Calculated properties

With B2GP-PLYP-D3(BJ)//ωB97X-D3(BJ), we obtain for the gas-phase dissociative electron attachment e⁻ + TeOBr → TeO⁻ + Br (remark: not checked against measurements) a thermochemical threshold at 0 K of 0.40 eV. With PBE0-D3(BJ)//ωB97X-D3(BJ), we obtain for the gas-phase dissociative ionization e⁻ + 4-ClC6H4NH2 → C6H6N (SMILES Nc1cc[c]cc1) + Cl⁺ + 2 e⁻ (parent molecule: 4-chloroaniline) a thermochemical threshold at 0 K of 17.16 eV. With B2GP-PLYP-D3(BJ)//ωB97X-D3(BJ), we obtain for the gas-phase ion-pair formation e⁻ + (SiMeCl2)2 → SiMeCl2⁺ + SiMeCl2⁻ + e⁻ (parent molecule: 1,1,2,2-tetrachloro-1,2-dimethyldisilane) (remark: not checked against measurements) a thermochemical threshold at 0 K of 8.48 eV. With ωB97M-V//ωB97X-D3(BJ), we obtain for the gas-phase dissociative electron attachment e⁻ + IrMeF → IrMe + F⁻ (remark: not checked against measurements; a ground state's spin is unsure) a thermochemical threshold at 0 K of 0.74 eV. With B2GP-PLYP-D3(BJ)//ωB97X-D3(BJ), we obtain for the gas-phase dissociative electron attachment e⁻ + RhCp(C2H4)2 → Rh(C2H4)2⁻ + Cp (remark: not checked against measurements) a thermochemical threshold at 0 K of 2.52 eV. With PBE0-D3(BJ)//ωB97X-D3(BJ), we obtain for the gas-phase dissociative ionization e⁻ + AlMe2(dmp) → AlMe2 + dmp⁺ (rearranged) + 2 e⁻ (dmp: 3-dimethylaminopropyl) (remark: not checked against measurements) a thermochemical threshold at 0 K of 9.23 eV. Calculations on Br atom elimination from SnF<sub>2</sub>Br<sub>2</sub> upon gas-phase electron capture to leave the SnF<sub>2</sub>Br⁻ anion with B2GP-PLYP-D3(BJ)//ωB97X-D3(BJ) (remark: not checked against measurements) yield a thermochemical threshold at 0 K of -1.12 eV. With r2SCAN-D4//ωB97X-D3(BJ), we obtain for Cl⁻ production by DEA to gas-phase RuCl2(CO) with RuCl(CO) as the neutral fragment (remark: not checked against measurements; a ground state's spin is unsure) a thermochemical threshold at 0 K of 0.08 eV. With PBE0-D3(BJ)//ωB97X-D3(BJ), we obtain for the gas-phase ion-pair formation e⁻ + AlHMeCl → AlHCl⁺ + CH3⁻ + e⁻ (remark: not checked against measurements) a thermochemical threshold at 0 K of 11.00 eV. With B2GP-PLYP-D3(BJ)//ωB97X-D3(BJ), we obtain for the gas-phase dissociative electron attachment e⁻ + HfI(NMe2)2 → Hf(NMe2)2⁻ + I (remark: not checked against measurements; includes a large, rough spin-orbit shift) a thermochemical threshold at 0 K of 3.89 eV. Calculations on the gas-phase ion-pair formation e⁻ + YH(vinyl)2 → Y(vinyl)2⁺ + H⁻ + e⁻ with PBE0-D3(BJ)//ωB97X-D3(BJ) (remark: not checked against measurements) yield a thermochemical threshold at 0 K of 7.67 eV. Calculations on the electron-induced cleavage of a free Ga(SiH<sub>3</sub>)<sub>3</sub> molecule into neutral Ga(SiH<sub>3</sub>)<sub>2</sub>, the SiH<sub>3</sub>⁺ fragment ion and 2 outgoing electrons with PBE0-D3(BJ)//ωB97X-D3(BJ) (remark: not checked against measurements) yield a thermochemical threshold at 0 K of 10.98 eV. Calculations on the gas-phase dissociative ionization e⁻ + GaF3(thf) → GaF2(thf)⁺ + F + 2 e⁻ (thf: tetrahydrofuran) with r2SCAN-D4//ωB97X-D3(BJ) (remark: not checked against measurements) yield a thermochemical threshold at 0 K of 12.38 eV. Calculations on dissociative electron attachment to gas-phase AlH<sub>2</sub> yielding H⁻ and AlH with B2GP-PLYP-D3(BJ)//ωB97X-D3(BJ) (remark: not checked against measurements) yield a thermochemical threshold at 0 K of 1.54 eV. With r2SCAN-D4//ωB97X-D3(BJ), we obtain for the gas-phase dissociative ionization e⁻ + BEtCl → BEt⁺ (rearranged) + Cl + 2 e⁻ (remark: not checked against measurements) a thermochemical threshold at 0 K of 12.56 eV. With CCSD(T)//ωB97X-D3(BJ), we obtain for dissociative electron attachment to gas-phase AlHI<sub>2</sub> yielding H⁻ and AlI<sub>2</sub> (remark: not checked against measurements) a thermochemical threshold at 0 K of 2.69 eV.